crystal	symmetry	system	functional	remark	highest optical phonon frequency at Γ [cm-1]
tetragonal Ag₃Ni	P4/nmm, no. 129	-	PET-OMat-S (machine-learned potential)	without LO-TO splitting	236
triclinic C₃H₂₀Cl₂N₂O₅Pt	P1̄, no. 2	pressurized to 2 GPa	rVV10	doubtful: the cell isn't fully relaxed; without LO-TO splitting	3604
orthorhombic TiTe₃Se	Ama2, no. 40	-	PBEsol	without LO-TO splitting	286
CaTiN2O8	P-3	-	MACE-MPA-0 (machine-learned potential)	without LO-TO splitting	940